Y$_{4}$InSe$_{3}$ (space group #65) | r2SCAN+rVV10 | L* 69 | CIE a* 2 | b* coordinate in CIELAB colour space 3 | CIE 1976 a,b chroma 3
CaAgO$_{2}$ (space group #12) | r2SCAN | L* 67 | CIE a* 6 | b* coordinate in CIELAB colour space 12 | CIE 1976 a,b chroma 14
Sr2Rh4AgSb3 (space group P-4m2) | r2SCAN | L* 76 | CIE a* 1 | b* coordinate in CIELAB colour space 3 | CIE 1976 a,b chroma 3
KPt$_{2}$Pb$_{2}$ (space group #12) | r2SCAN | L* 77 | CIE a* 1 | b* coordinate in CIELAB colour space 6 | CIE 1976 a,b chroma 6
Y$_{3}$Cu$_{4}$Zn$_{2}$ (space group #12) | r2SCAN | L* 89 | CIE a* -5 | b* coordinate in CIELAB colour space 25 | CIE 1976 a,b chroma 25
LaYRhZn (space group F-43m) | r2SCAN | L* 69 | CIE a* -1 | b* coordinate in CIELAB colour space -5 | CIE 1976 a,b chroma 5
MoRu$_{3}$ (space group #187) | r2SCAN | L* 87 | CIE a* -3 | b* coordinate in CIELAB colour space -1 | CIE 1976 a,b chroma 3
NbPt$_{6}$Cu (space group #123) | r2SCAN | L* 86 | CIE a* -3 | b* coordinate in CIELAB colour space 2 | CIE 1976 a,b chroma 3
PuNi$_{4}$Cd (space group #216) | r2SCAN | L* 80 | CIE a* 1 | b* coordinate in CIELAB colour space 6 | CIE 1976 a,b chroma 6
ZnGaAl$_{2}$ (space group #123) | r2SCAN | L* 96 | CIE a* 0.00 | b* coordinate in CIELAB colour space 0.00 | CIE 1976 a,b chroma 0.00
Y3In5 (space group Cmcm) | r2SCAN | L* 78 | CIE a* 1 | b* coordinate in CIELAB colour space 2 | CIE 1976 a,b chroma 2
luzonite Cu$_{3}$AsS$_{4}$ | r2SCAN | L* 62 | CIE a* 1 | b* coordinate in CIELAB colour space -3 | CIE 1976 a,b chroma 3